compound  space group  system  method  remark  result
Lu3NiGa2In2Ge  Amm2, orthorhombic  -  GGA-PBEsol  -  density of states N(E) averaged over approximately EF ± 0.4 eV 0.390 states/eV per atom; ΔH_mix relative to Lu3NiGa2Ge3 (P-62m) and Lu3NiGa2In3 (P-62m) 9.433 meV atom⁻¹
Rh5Sn  C2/m, monoclinic  (010) face, 5.8 Å slab  vdW-DF-cx  doubtful: it includes the strain energy of another functional's geometry  specific surface energy 2.46 J/m²
Ti2Nb2C3N  R-3m  (11-20) surface, 6.2 Å film  GGA-PBEsol  -  density of states N(E) averaged over approximately EF ± 0.2 eV 0.440 states/eV per atom
GeO  -  Al at the Ge position (Al_{Ge}) in a sheet, x_Al = 6.25%  GGA-PBEsol  doubtful  conduction band minimum below the vacuum level 3.31 eV
Cs2K2CdP2  R-3m, rhombohedral  -  r²SCAN  -  volume 41.1 Å3/atom
UCu2As2  P-3m1, trigonal  (11-20) face, 8.0 Å slab  GGA-PBEsol  -  density of states N(E) averaged over approximately EF ± 0.2 eV 1.139 states/eV per atom; spin polarization around the Fermi energy 98.09 %; largest single-site spin moment (m_max) 2.106 μB
Ti2WNi  P4/mmm, tetragonal  -  GGA-PBEsol  -  C13 127.5 GPa; C33 279.7 GPa; C44 64.18 GPa; Hill-averaged Poisson ratio 0.348; polycrystalline longitudinal elastic wave velocity vl 5.238 km/s; transverse wave speed cT in a polycrystalline solid 2.529 km/s
Sb10Se3  R-3m  Br substituting for Se (6-fold site), 1 in 12  TM  doubtful: it includes the strain energy of another functional's geometry  substitution energy 0.32 eV
Al4PAs2Sb  I-42m, tetragonal  -  r2SCAN+rVV10  -  calculated smallest direct gap 1.484 eV
Ta4Mo3  R-3m  (0001) surface, 13.1 Å film  HSE  -  calculated energy band gap 0.00 eV
Ti2NbMo3  Amm2, orthorhombic  -  r2SCAN+SOC  doubtful: it includes the strain energy of another functional's geometry  formation energy -0.12 eV per atom
Sr3GaO  Pm-3m, cubic  neutral Ga vacancy (V_{Ga}), 40-site supercell, all Δμ = 0 relative to the elemental phases  MACE-MPA-0 (machine-learned potential)  -  ΔEf 1.33 eV
RhIn2  I4/mcm, tetragonal  -  GGA-PBEsol  -  density of states N(E) averaged over approximately EF ± 0.4 eV 0.483 states/eV per atom
Sc5Al3N8  P4mm, tetragonal  neutral Sc vacancy (V_{Sc}) (site 1 of 4), cell size N_atoms = 32  r²SCAN  -  avg. 1NN radial relaxation around the defect (+ outward, − inward) 0.106 Å; largest atomic shift in the host crystal 0.182 Å
Pb2GeBr6  P-31m, trigonal  ultrathin sheet, 4-layer slab  SG4  -  calculated smallest direct gap 2.194 eV
MgScZr  I4mm, tetragonal  (110) face, 11.3 Å slab  GGA-PBEsol  -  specific surface energy 1.43 J/m²
NbSn2S6  R-3, rhombohedral  neutral interstitial Sn (Sn_{i}), cell size N_atoms = 36  r2SCAN+D3(BJ)  -  largest atomic shift in the host crystal 0.520 Å
MgCd2ZnO4  C2/m  Hg substituting for Cd, 1 in 8  r2SCAN+D3(BJ)-ATM  -  substitution energy 2.19 eV
Zn7S2Te5  R3m, rhombohedral  neutral Zn vacancy (V_{Zn}) (site 3 of 7), cell size N_atoms = 42  r²SCAN  -  avg. 1NN radial relaxation around the defect (+ outward, − inward) -0.189 Å; largest atomic shift in the host crystal 0.213 Å
Sc2CF2  R-3m  sheet, 3 layers  HSE06+D3  -  ionization potential (IP) 5.39 eV
Y3Sc2In2N7  R3m, rhombohedral  Ca at the Y position (Ca_{Y}) (site 1 of 3), 1/9 substitution  r2SCAN-L  doubtful: it includes the strain energy of another functional's geometry  substitution energy 2.28 eV
RbNaZnS2  C2/c  Ag substituting for Zn, 1 in 6  r²SCAN  -  substitution energy 2.38 eV
Ca2RhPd3Ge4  P-4m2, tetragonal  Li at the Pd position (Li_{Pd}) (5-fold site), x_Li = 16.7%  GGA-PBEsol  -  density of states N(E) averaged over approximately EF ± 0.4 eV 0.440 states/eV per atom
Al7P4As3  P1, triclinic  neutral antisite As on the P sublattice (As_{P}) (site 1 of 2), cell size N_atoms = 28  GW (G0W0@r2SCAN)  -  calculated largest energy gap near the Fermi level 2.229 eV; calculated E_LUMO − E_HOMO 2.229 eV
Ta2Mo3CrC6  P3m1  B substituting for C (site 1 of 6), 1 in 24  HSE  -  substitution energy 1.18 eV
Ti2Pt3Cu3  R32, rhombohedral  (10-10) face, 4.0 Å slab  r²SCAN  -  nearest-neighbor distance averaged over all atoms 2.466 Å; slab thickness d between the centres of the outermost atoms 2.956 Å; min. internuclear distance 2.376 Å
GaAl2B2N5  Imm2, orthorhombic  Si at the Ga position (Si_{Ga}), 1/5 substitution  r²SCAN  doubtful: the cells may differ in a second way, such as a distortion that only some of them made, so their differences needn't come from the stated change  a-axis length 2.935 Å; length of lattice vector c 4.169 Å; average nearest-neighbor distance at the 4-coordinate dopant site 1.753 Å; volumetric strain based on volume per atom 1.062 %
SrH12O6Cl2  P321, trigonal  Te at the Cl position (Te_{Cl}), 1/4 substitution  PET-OMat-S (machine-learned potential)  -  substitution energy 3.46 eV
Rb3NaRu2O8  P-3m1  -  N12  -  largest single-site spin moment (m_max) 1.007 μB
Cd4HgS2Se3  Cm, monoclinic  -  r²SCAN  -  a-axis length 7.405 Å; cell parameter along the b axis 4.275 Å; length of lattice vector c 17.63 Å
Hf2Nb2Zn  I4/mmm, tetragonal  -  PET-OMAD-S (machine-learned potential)  -  Voigt–Reuss–Hill shear modulus 33.98 GPa; Hill-averaged Young's modulus 92.81 GPa; C11 155.4 GPa; C12 100.7 GPa; C13 97.54 GPa; C33 136.8 GPa
Mg2Cd3S2Se3  Cm  (010) surface, 6.3 Å film  HISS  doubtful: it includes the strain energy of another functional's geometry  specific surface energy 0.48 J/m²